According to DD-PBE0 on HSE06 geometries, a Sc–Ta defect pair (ScHf–TaHf) in ordered Hf0.5Zr0.5O2 (#7) (polar orthorhombic phase, Hf and Zr in alternate (001) planes, charge -1, spin 1/2, about C1 symmetry, nucleus: Zr with 7 O at 2.04 to 2.26 Å, 3.44 Å from the atom with the most spin) (remark: not checked against measurements; the sign means little, as η is near 1) has a quadrupole coupling eQVzz/h of ⁹¹Zr of -17.8 MHz.

At the HSE06 ΔSCF on r2SCAN+rVV10 geometries level, a C atom (in C12H30N4W; bonded to 3 H and N; C-N 1.48 Å) of reacted W(NtBu)2(NMe2)2 (turned into C12H31N4OW (with OH from the slab, on Hf and O)) on hydroxylated (-111) face of monoclinic-phase HfO2 bearing 2.3 terminal and 2.3 bridging OH groups per square nanometer (coverage = 0.57/nm2) (remark: its lab check passed, but had no case like this; other products may be lower) shows a core-level C 1s binding energy (from the vacuum level of the adsorbate-free surface, calibrated to one measured line) of 289.64 eV.

According to DD-PBE0 on HSE06 geometries, Cl on C's site next to vanadium (V, which isn't a vacancy) on Si's site in 4H-SiC (P63mc) (4H polytype, charge 0, spin 1, on the quasi-cubic site of C and the quasi-cubic site of Si, about Cs symmetry, nucleus: Si with 4 C at 1.84 to 1.93 Å, 2.7 Å from the atom with the most spin, mean of 2 alike) has a net spin on the atom (in its Voronoi cell) of 0.019 electrons.

At the r²SCAN level, vacancy-mediated Cr diffusion in NbN (niobium nitride) (#187) (substituting for Nb, as a complex with a vacant Nb site) (remark: not checked against measurements; activation energies built on it missed their lab check) shows a migration barrier (within the (001) plane) of 2.52 eV, a upper bound on the migration barrier (in all three dimensions) of 3.43 eV and a top of the highest hop in which the guest moves (above the lowest guest-vacancy pair) of 1.90 eV.

At the HSE06 level, an O–vacancy defect pair (OAs–VAs) in zinc-blende gallium arsenide (#216) (total magnetization (μB): 1 for q = -1, 0 for q = -2, metastable minimum for q = -1) (remark: one charge is never the lowest (negative U); the same atoms are lower as another defect; such energies were too low in their lab check) shows a vertical photoionization energy (electron release from charge -2) of 0.65 eV and a vertical emission energy if radiative (hole capture at charge -2) of 0.70 eV.

At the r²SCAN level, As on Ga's site with added H near the interface of Al2O3 on cation-terminated In0.5Ga0.5As(001) (In0.5Ga0.5As side of interface 2 with Al2O3 (lower In0.5Ga0.5As(001) face, cation-terminated), distance 9.3 Å) (remark: one site in one model; the passivant doesn't stay bonded at the defect; this method missed its lab check) shows a As-H bond length (charge state +1) of 1.520 Å, a harmonic As-H stretch wavenumber (charge state +1) of 1991 cm-1, an anharmonic As-H stretch wavenumber (charge state +1) of 1861 cm-1, a harmonic As-D stretch wavenumber (charge state +1) of 1418 cm-1 and an anharmonic As-D stretch wavenumber (charge state +1) of 1350 cm-1.

According to PBE0-D3(BJ)/SMD//B3LYP-D4, H2O2-induced Ge–Si bond oxidation with F⁻ participation in aqueous medium for a cluster mimicking SiGe (GeH(SiH3)(OH)-SiH3) (stepwise oxidation by 1 molar preassociated etchant with 3 added explicit waters) (remark: this method missed its lab check) has a Gibbs energy of the reactant complex relative to the separated reactants (25 °C) of 8.0 kJ/mol, a Gibbs energy of the first transition state relative to the separated reactants (Si-O forms and H transfer, 25 °C) of 67.5 kJ/mol, a Gibbs energy of the first intermediate relative to the separated reactants (with the bond whole, 25 °C) of 57.7 kJ/mol, a Gibbs energy of the second transition state relative to the separated reactants (2 H transfers, 25 °C) of 69.4 kJ/mol, a Gibbs energy of the second intermediate relative to the separated reactants (with the bond whole, 25 °C) of 55.3 kJ/mol and a Gibbs energy of the third transition state relative to the separated reactants (Ge-O forms, Ge-Si breaks, O-O breaks and 2 H transfers, 25 °C) of 82.9 kJ/mol.

According to LAK on r2SCAN geometries, an O atom (bonded to 1 In and 2 Ga; 3.06 Å from the defect) at interstitial H (charge -1; as H on metal; nearest metals Ga at 1.9 Å, In at 1.9 Å, Ga at 3.0 Å, Ga at 3.2 Å and Ga at 3.5 Å) in amorphous indium gallium oxide with an atomic In:Ga ratio of 1:5 (remark: such values missed their lab check; a learned potential made the glass; usually not the lowest form at this charge) has a quadrupole coupling C_Q of ¹⁷O of 4.47 MHz.

According to r²SCAN, an additional C atom in a-Ta36Si14N50 (in one cell, at the most stable site, with nearby atoms Si 1.91, Ta 2.08, Ta 2.15, Ta 2.28 Å away) (remark: a most stable site has a host atom moved to another place, and a lower one may have been missed; a learned potential made the glass) has a vibrational frequency of C in the fixed host (lowest of three modes) of 353 cm⁻¹, a vibrational frequency of C in the fixed host (middle of three modes) of 632 cm⁻¹ and a vibrational frequency of C in the fixed host (highest of three modes) of 712 cm⁻¹.

At the r2SCAN+rVV10 level, the reaction Zr(NMe2)4 → Zr(NMe2)3* + NMe2* (dissociative adsorption) on clean ZnO(10-10) surface (wurtzite, B4) (1.34 nm² slab cell) shows a zero-point correction to the adsorption energy before reaction of -0.03 eV and a zero-point correction to the reaction energy (from the separated reactants to the product) of -0.03 eV.

At the r2SCAN ΔSCF on HSE06 geometries level, a Hf atom (bonded to 7 O at 2.06 to 2.25 Å; 2.7 Å from the defect's centre; 4.1 Å into the monoclinic HfO2 from the interface) at interstitial H (charge +1; 5.6 Å into the monoclinic HfO2 from the interface) in a stack of monoclinic HfO2(001) slab supported on non-crystalline SiO2 (remark: atoms' shifts narrowly missed their lab check; one small model of the interface; the frozen core made Hf's shifts 21% too large in test molecules) shows a core-level Hf 4f binding-energy shift (relative to the same atom without the defect) of 0.40 eV.

According to LDA, polar orthorhombic (Pca21) ZrO2 with Mg on 3.12% of the cation sites and Ta on 6.25% of the cation sites (stress-free, one quasi-random Zr29Ta2MgO64 cell, uniform polarization reversal through the tetragonal structure) (remark: not checked against measurements) has a switching barrier of 37.2 meV per formula unit, an energy of the reversed state relative to the start, with the dopants left in place of -0.8 meV per formula unit and a spontaneous polarization (half the charge switched along c) of 56.5 μC/cm².

According to HSE06 at r2SCAN's lattice, a N–vacancy defect pair (NO–VIn) in InGaZnO4 (IGZO) (#10) (Ga and Zn ordered in rows, charge +1, C1 symmetry, local vibrational mode: the highest of 3 found about its light atoms) (remark: its lab check passed, but had no case like this; the defect has a further local mode, which wasn't calculated) has a harmonic wavenumber of 1079 cm-1.

At the r²SCAN level, Au on Zr's site in amorphous Ru50Zr50 (mean over sites) (remark: this method missed its lab check; a learned potential made the glass; some hops end in hardly any well; only 1 site gave a value; sites were chosen for an easy hop of the host's atom) shows an activation energy of the vacancy hop relative to Zr's own (barrier difference less binding) of -0.01 eV.

According to DD-r2SCAN, As on In's site in zinc-blende InP (F-43m) (net spin 0 μB at charge +2 and 1 μB at charge +1) has a transition level above valence band (+2/+1) of 0.59 eV and a transition level below conduction band (+2/+1) of 0.89 eV.

At the HISS level, near-interface regular Si-Si bond in Si4O5N2 on Si(001) (1.0 Å into the Si from interface 1, total charge 0, reaction: Si-Si + H2S → Si-SH + H-Si) (remark: one path at one site in one model; not checked against measurements) shows a forward barrier of 1.91 eV, a reverse barrier of 1.21 eV and a reaction energy (final less initial state) of 0.70 eV.